DFT results

Ti$_4$CN$_3$ (R-3m); DFT (r2SCAN); phonon-limited resistivity at 300 K along the best direction in r2SCAN 17.25 μΩ cm; ratio of the highest to the lowest resistivity by direction in r2SCAN 1.21; phonon-limited resistivity at 77 K by Ziman's formula in r2SCAN 1.18 μΩ cm; rise of the phonon-limited resistivity with temperature at 300 K in r2SCAN 0.454 % per K; Drude lifetime of the electrons at 300 K in r2SCAN 6.7 fs; plasma energy in r2SCAN 6.33 eV
ordered Hf$_{1.5}$Ti$_{0.5}$InC (P3m1); DFT (r2SCAN); phonon-limited resistivity at 300 K along the best direction in r2SCAN 9.22 μΩ cm
Cu$_4$Zn$_3$Ga$_2$ (R-3m); DFT (r2SCAN); phonon-limited resistivity at 300 K along the best direction in r2SCAN 6.53 μΩ cm
Ag3ZnIn (P21/m); DFT (r2SCAN); phonon-limited resistivity at 300 K along the best direction in r2SCAN 5.68 μΩ cm; ratio of the highest to the lowest resistivity by direction in r2SCAN 1.86; phonon-limited resistivity at 77 K by Ziman's formula in r2SCAN 1.58 μΩ cm; rise of the phonon-limited resistivity with temperature at 300 K 0.343 % per K; Drude lifetime of the electrons at 300 K in r2SCAN 11.7 fs; plasma energy in r2SCAN 7.51 eV
Ti$_3$B$_3$N (Cmcm); DFT (r2SCAN); phonon-limited resistivity at 300 K along the best direction in r2SCAN 31.83 μΩ cm
MgCu$_2$ (Fd-3m); DFT (r2SCAN); phonon-limited resistivity at 300 K along the best direction in r2SCAN 4.67 μΩ cm
Mg2Ti5C3 (R-3m); DFT (r2SCAN); phonon-limited resistivity at 300 K along the best direction in r2SCAN 14.16 μΩ cm
alpha-ThC$_2$ (C2/c); DFT (r2SCAN); phonon-limited resistivity at 300 K along the best direction in r2SCAN 7.84 μΩ cm